With PBEsol, we obtain for Sn5OSe4 (I4/mmm) a density of 6.304 g/cm^3, a mean NN distance of 2.712 Å, a unit-cell parameter a of 4.120 Å, a cell length c of 28.73 Å and an average distance from the Sn site to the atoms in its nearest-neighbour shell of 2.849 Å.